| formula | symmetry | system | theory | remark | result | lab value |
|---|---|---|---|---|---|---|
| AgCu₂Cl₄ | P-42m | P = 1 GPa | BEEF-vdW | - | power reflection coefficient at 589 nm 5.726 %; 589 nm refractive index 1.623; k (589 nm) 0.079; 193 nm refractive index 2.253; k (193 nm) 0.344 | - |
| TlGeP | P3m1 | - | r2SCAN meta-GGA | - | power reflection coefficient at 589 nm 41.66 %; 589 nm refractive index 3.606; k (589 nm) 1.873; 193 nm refractive index 1.149; k (193 nm) 2.429 | - |
| SrTa2O6 | P4/mmm | - | HSE06+BSE | - | power reflection coefficient at 589 nm 15.66 %; 589 nm refractive index 2.310 | - |
| Zr₅Mn₃ | P4/mmm | - | SCAN+rVV10 | - | power reflection coefficient at 589 nm 51.89 %; 589 nm refractive index 3.917; k (589 nm) 2.896; 193 nm refractive index 0.898; k (193 nm) 2.633 | - |
| RbCd₄Bi₃ | P4/mmm | - | TM | - | power reflection coefficient at 589 nm 52.39 %; 589 nm refractive index 4.266; k (589 nm) 2.848; 193 nm refractive index 0.527; k (193 nm) 1.716 | - |
| PtGe | P63/mmc | - | TASK | - | power reflection coefficient at 589 nm 62.76 %; 589 nm refractive index 2.096; k (589 nm) 3.596; 193 nm refractive index 1.708; k (193 nm) 2.358 | - |
| Sn2LaTaO6 | R-3 | - | HSE06+BSE | - | power reflection coefficient at 589 nm 18.86 %; 589 nm refractive index 2.535 | - |
| ordered TiP₀.₅Sb₀.₅ | P6₃/mmc | -1% uniaxial strain parallel to [11-20] | GGA-PBEsol | - | power reflection coefficient at 589 nm 42.12 %; 589 nm refractive index 3.072; k (589 nm) 2.156; 193 nm refractive index 1.675; k (193 nm) 2.418 | - |
| 2H graphite (C) | - | - | r2SCAN+rVV10 | - | power reflection coefficient at 589 nm 27.10 %; 589 nm refractive index 2.501; k (589 nm) 1.210; 193 nm refractive index 0.819; k (193 nm) 0.626 | refractive index 2.5 (graphite, at 589 nm) |
| TiCoPtAl | F-43m | - | GGA-PBEsol | - | power reflection coefficient at 589 nm 48.93 %; 589 nm refractive index 3.989; k (589 nm) 2.520; 193 nm refractive index 1.943; k (193 nm) 2.210 | - |
| TaNiGe | Pnma | - | GGA-PBEsol | - | power reflection coefficient at 589 nm 47.89 %; 589 nm refractive index 3.542; k (589 nm) 2.561; 193 nm refractive index 2.094; k (193 nm) 2.174 | - |
| ferberite (FeWO₄) | P2/c | - | r2SCAN meta-GGA | doubtful: two programs disagree under PBEsol | power reflection coefficient at 589 nm 14.91 %; 589 nm refractive index 2.243; k (589 nm) 0.164; k (193 nm) 1.165 | refractive index 2.305 (ferberite, single listed value for biaxial crystal) |